We ran PBEsol on a neutral Zr vacancy (Vac$_{\mathrm{Zr}}$) in Zr$_2$VCo$_3$ (#166) (24-atom supercell) and found that its DOS within ~0.4 eV of E$_F$ is 0.959 states/eV per atom.
We ran MACE-MPA-0 (machine-learned potential) on Cd substituting for Tl in KTlO2 (R-3m) (1 in 13) and found that its substitution energy is -0.21 eV.
When MgHfAs$_2$ (#160) is calculated with PBEsol, the θ$_D$ from elastic constants is 240.7 K.
When a neutral Zn vacancy in Y2ZnMnO6 (C2/m) (40-atom cell, from the pure elements) is calculated with r²SCAN, the E$_{form}$ is 5.58 eV.
We ran TM on a neutral Rh-on-Hf antisite (RhHf) in HfRuRhIn (#216) (32-atom supercell) (remark: doubtful: the average over energy may be far from the value at the Fermi level itself, and can even change the other way) and found that its DOS within ~0.4 eV of E$_F$ is 0.321 states/eV per atom.
When an As substitutional on Fe (AsFe) in rhombohedral bismuth iron oxide (#161) (1 in every 8 substituted) is calculated with LDA, the total magnetization of the cell is 4.968 μB and the maximum local spin moment is 3.577 μB.
When an In substitutional on Ge (InGe) in ZnGeSn$_2$O$_6$ (#146) (1 in every 4 substituted) is calculated with r²SCAN (remark: doubtful), the substitution energy is -1.96 eV.
We ran AM05 on a neutral I vacancy (6-fold site) in CsLiI2 (P4/nmm) (64-atom cell) and found that its total magnetization of the cell is 1 μB and its maximum local spin moment is 0.399 μB.
Experimentally, ZnTiO3 (R-3) has a band gap of 3.1 eV. We ran AM05+U on LiNbO3-type ZnTiO3 (R3c) and found that its theoretical largest energy gap near the Fermi level is 3.635 eV and its theoretical highest occupied to lowest unoccupied eigenvalue gap is 3.635 eV.
We ran HISS+SOC on a (100) slab of ZrPd$_2$Cu (#59) (4.6 Å thick film) (remark: doubtful: it includes the strain energy of another functional's geometry) and found that its surface formation energy is 1.54 J/m^2.
When a Zn substitutional on Al (ZnAl) in Hf$_2$Cr$_3$Al (#166) (1 in every 4 substituted) is calculated with PET-OMAD-S (machine-learned potential), the substitution energy is 0.48 eV.
When a neutral P vacancy (VP) (site 1 of 2) in TaNbAsP (#1) (24-atom simulation cell, with respect to the elemental phases) is calculated with r²SCAN, the E$_{form}$ is 4.65 eV.
We ran LDA on a Sb substitutional on Zn (SbZn) (site 3 of 3) in Mg$_2$HgZn$_3$S$_6$ (#8) (1 in every 9 substituted) and found that its total magnetization of the cell is 0.926 μB and its maximum local spin moment is 0.256 μB.
We ran r²SCAN on a (100) slab of Na$_4$OI$_2$ (#139) (6.9 Å thick film) and found that its surface formation energy is 0.31 J/m^2.
We ran PBEsol+DMFT on a C substitutional on O (CO) in Zr$_3$NbO (#221) (1 in every 8 substituted) and found that its max. long-lived d moment (PM state) is 0.144 μB and its maximum instantaneous local moment of a d shell is 1.788 μB.
When a neutral Se-on-S antisite (SeS) (site 2 of 7) in TaW$_3$S$_7$Se (#6) (24-atom simulation cell, with respect to the elemental phases) is calculated with PET-MAD-S 1.6 (machine-learned potential) (remark: doubtful: it includes the strain energy of another functional's geometry), the E$_{form}$ is 0.48 eV.
Experimentally, Sc2O3 (Ia-3) has a formation enthalpy of -1908 kJ/mol. We ran MACE-MPA-0 (machine-learned potential) on scandium sesquioxide (#167) and found that its ΔH$_f$ is -3.67 eV atom⁻¹.
We ran r²SCAN on a neutral Hg vacancy (next to 4 Te) in Hg5SSeTe3 (Cm) (30-atom cell) (remark: doubtful: the moment doesn't fit the electron count, so bands are partly filled on this k-mesh) and found that its theoretical highest occupied to lowest unoccupied eigenvalue gap is 0.000 eV.
When the (100) surface of CsTl2NbTe4 (I-42m) (12.3 Å film) is calculated with HSE06, the electron affinity (EA) is 3.73 eV.
We ran r²SCAN+SOC on a neutral Mg vacancy (VMg) in MgIr$_2$Sn$_2$ (#59) (30-atom simulation cell, with respect to the elemental phases) (remark: doubtful: it includes the strain energy of another functional's geometry) and found that its E$_{form}$ is 2.40 eV.
When a (101) slab of Rb$_2$TeO$_2$F$_4$ (#87) (20.4 Å thick film) is calculated with r²SCAN, the surface formation energy is 0.12 J/m^2.
We ran r²SCAN on a Sn substitutional on Zr (SnZr) in monoclinic zirconium(IV) oxide (1 in every 8 substituted) and found that its substitution energy is 6.16 eV.
We ran PBEsol on a Bi substitutional on S (BiS) (site 2 of 6) in Mg$_3$Cd$_4$S$_6$Se (#8) (1 in every 12 substituted) (remark: doubtful: it relaxed to a cell whose proportions differ from the given one's by over 8%) and found that its total magnetization of the cell is 0.333 μB and its maximum local spin moment is 0.097 μB.
When a neutral As vacancy (VAs) in InGa$_2$AlAs$_4$ (#121) (32-atom simulation cell, with respect to the elemental phases) is calculated with r²SCAN, the E$_{form}$ is 3.31 eV.